hybrid DFT (HSE06) run on Nd3Au3Sb4 in I-43d (remark: 4f levels left out) finished: theoretical bandgap = 0.88 eV